DFT results

Formula & Case & Theory & Remark & Result \\
\hline
Si(100)-(2×1) passivated with one Cl per dimer atom (two per dimer) & etch step Cl(g) → Cl (on its neighbour Si), with the surface's Ge-Si (the named bond) parted (the first reaction of Cl• near the Ge-Si dimer bond of (*Si)2(*SiCl)GeCl; Ge in place of the reacting Si atom), 1.18 nm² cell & RPBE//r²SCAN+rVV10 & not checked against measurements; without the halogen atom's spin-orbit coupling & energy of adsorption before the reaction step (negative if bound) -0.13 eV \\
β-ZrF$_4$ (100) surface & ligand transfer F* + AlCl3 → Cl* + AlFCl2, which hands Cl to a top Zr atom (originally bonded to 6 F), 1.54 nm² cell & RPBE//r²SCAN+rVV10 & not checked against measurements & energy of adsorption before the reaction step (negative if bound) 0.05 eV; net reaction energy including product desorption, relative to the separated reactants 0.17 eV; reaction energy from the separated reactants to the adsorbed products, before desorption 0.04 eV; energy change on desorption of the gaseous product 0.13 eV \\
clean AlN(10$\bar{1}$0) surface & reaction Al(CH3)3(g) → Al(CH3)2* + CH3* (dissociative adsorption; Al(CH3)2 goes to the N atom and CH3 to the Al atom) at two bonded surface atoms (bare Al and bare N), 1.23 nm² cell & HSE06-D3(BJ)//r²SCAN+rVV10 & not checked against measurements & energy of adsorption before reaction, with negative values for bound states -3.25 eV; reaction energy ΔE, separated reactants → product -3.34 eV \\
pristine β-Ga$_2$O$_3$(010) & ligand transfer O* + PCl3 → O-PCl2* + Cl*, which hands Cl to a top Ga atom (originally bonded to 3 O), 1.37 nm² cell & HSE06-D3(BJ)//r²SCAN+rVV10 & not checked against measurements; the surface is metastable, as it has a lower form & energy of adsorption before the reaction step (negative if bound) -1.41 eV; ΔE$_{rxn}$ (separated reactants → product) -3.58 eV \\
H-covered 4H-SiC(0001) with bilayer steps & reaction Al(CH3)3(g) + H* → Al(CH3)2* + CH4(g) (exchange with a surface group; the two bonds swap partners) at a surface C atom at a step's edge, 2.62 nm² cell & RPBE//r²SCAN+rVV10 & not checked against measurements & energy of adsorption before reaction, with negative values for bound states 0.15 eV; overall reaction energy, from separated reactants to separated products 0.02 eV; reaction energy from separated reactants to adsorbed products, before desorption 0.06 eV; ΔE$_{des}$ of the gaseous product -0.04 eV \\
α-cristobalite SiO$_2$(101) with 4.9 Q3 silanols (single Si-OH) per nm² & reaction O-AlMe(OiPr)* + H → O-Al(OiPr)* + CH4 (ligand's removal by a hydrogen atom; following O-H* + AlMe2(OiPr) → O-AlMe(OiPr)* + CH4; the grafted Al is bonded to one O and one OH of the surface), 1.63 nm² cell & HSE06-D3(BJ)//r²SCAN+rVV10 & not checked against measurements & energy of adsorption before reaction, with negative values for bound states 0.03 eV; overall reaction energy, from separated reactants to separated products -0.80 eV; reaction energy from separated reactants to adsorbed products, before desorption -1.04 eV; ΔE$_{des}$ of the gaseous product 0.24 eV \\
bare (010) face of alpha-phase MoO$_3$ & ligand transfer O* + Hhfac → O-H* + hfac*, which hands hfac to a top Mo atom (originally bonded to 6 O), 1.29 nm² cell & RPBE//r²SCAN+rVV10 & not checked against measurements; the slab may be too thin & energy of adsorption before the reaction step (negative if bound) 0.26 eV \\
β-Si3N4(0001) with 6.0 NH2 and 6.0 NH per nm² & reaction N-H* + SiH3(NiPr2) → N-SiH2(NiPr2)* + H2 (first ligand exchange), 1.50 nm² cell & HSE06-D3(BJ)//r²SCAN+rVV10 with a ωB97M-V cluster correction & not checked against measurements & energy change on reactant adsorption (adsorbed minus separated) -0.62 eV; energy of the separated products relative to the separated reactants -1.04 eV; reaction energy from isolated reactants to adsorbed products (before desorption) -1.12 eV; energy required to desorb the gaseous product 0.08 eV \\